Computed values

Nb₆VPd(100) surface (I4/mmm), 11.4 Å thick film
functional: SG4
work function: 4.30 eV

TaRh₂Ga(110) surface (P4/mmm), 6.1 Å thick film
functional: r2SCAN+SOC
work function: 4.54 eV

Sc₂O, slab cut parallel to the (101) plane, t ≈ 12 Å, outermost Sc atoms replaced with La
functional: HSE06
work function: 2.52 eV

ScNi2Ge2 (I4/mmm), (100) surface, 5.8 Å film
functional: vdW-DF-C09
work function: 4.18 eV

RhPt₈Pd₂(100) surface (C2/m), 20.3 Å thick film
functional: WC
work function: 5.06 eV

MgAu₇Al₂(110) surface (I4/mmm), 8.5 Å thick film
functional: HSE06
work function: 4.57 eV

Cu₈Al₃(100) surface (C2/m), 8.0 Å thick film
functional: r2SCAN+D3(BJ)
work function: 4.43 eV

Mn₃Co₂(001) surface (C2/m), 11.6 Å thick film
functional: PBEsol
remark: doubtful
work function: 4.43 eV